DFT results

β-Si3N4(0001) with 6.0 Si-H/nm² and 6.0 NH/nm², 1.50 nm² supercell by HSE06-D3(BJ)//r2SCAN+rVV10 -> highest occupied level of the slab (relative to vacuum) -5.73 eV, lowest unoccupied level of the slab (relative to vacuum) -0.74 eV
pristine amorphous InGaZnO4, reaction BCl3 → BCl2* + Cl* (dissociative adsorption), 1.16 nm² supercell by r2SCAN+rVV10 (remark: one patch of a glass that a learned potential made) -> highest occupied level of the slab (before the step, relative to vacuum) -7.24 eV, lowest unoccupied level of the slab (before the step, relative to vacuum) -5.32 eV, change in the cell's outward dipole (with the products adsorbed, from the surface before the step) -0.10 e Å
bare AlN(10-10), etch step *AlBr2 + HBr(g) → *AlBr2-Br + H (on 1 N) (HBr splitting its H-Br bond; once the site has reacted with 2 HBr), 0.93 nm² cell by r2SCAN+rVV10 (remark: the reference surface relaxed to a lower form; the site starts with other ligands than the equation's) -> highest occupied level of the slab (before the step, relative to vacuum) -6.81 eV, lowest unoccupied level of the slab (before the step, relative to vacuum) -3.60 eV
slab of Si(110) whose top-layer atoms are each capped with one H, etch step (*Si)(*SiH)2SiF + F2(g) → (*Si)(*SiH)SiF2 + *SiHF (F2 breaking the Si-Si chain bond), 1.25 nm² surface cell by r2SCAN+rVV10 (remark: its k-points omit Γ, so the gap may be too wide) -> highest occupied level of the slab (before the step, relative to vacuum) -5.45 eV, lowest unoccupied level of the slab (before the step, relative to vacuum) -3.37 eV
initially bare anatase TiO2(101), after replacing 1.7 O per nm² by 2 Cl each, 1.16 nm² cell by HSE06//r2SCAN+rVV10 -> highest occupied level of the slab (relative to vacuum) -8.88 eV, lowest unoccupied level of the slab (relative to vacuum) -5.44 eV
monolayer MoS2 with 2.9 F per nm² adsorbed, 1.40 nm² surface cell by r2SCAN+rVV10 (remark: a rebuilt layer, which a real surface needn't reach; its electronic state is in doubt) -> highest occupied level of the slab (relative to vacuum) -5.95 eV, lowest unoccupied level of the slab (relative to vacuum) -5.60 eV
slab of Ge(110) whose top-layer atoms are each capped with one H, etch step (*Ge)(*GeH)2GeH + H2O(g) → (*GeH)2GeH(OH) + *GeH (H2O breaking the Ge-Ge back bond), 1.36 nm² surface cell by r2SCAN+rVV10 (remark: its k-points omit Γ, so the gap may be too wide) -> highest occupied level of the slab (before the step, relative to vacuum) -4.97 eV, lowest unoccupied level of the slab (before the step, relative to vacuum) -2.84 eV
4H-SiC(0001) slab whose top-layer Si atoms are each capped with a single H, etch step (*C)SiH3 + H(g) → *CH + SiH3(g) (H• breaking the last Si-C back bond, from the C side; once the site has reacted with 2 H2), 0.98 nm² surface cell by r2SCAN+rVV10 (remark: may include the relief of strain in an etched pit; on the hexagonally stacked one of this polytype's two terraces) -> highest occupied level of the slab (after the step, with any gaseous product gone, relative to vacuum) -6.03 eV, lowest unoccupied level of the slab (after the step, with any gaseous product gone, relative to vacuum) -3.24 eV, change in the cell's outward dipole (after the step, with any gaseous product gone, from the surface before the step) 0.01 e Å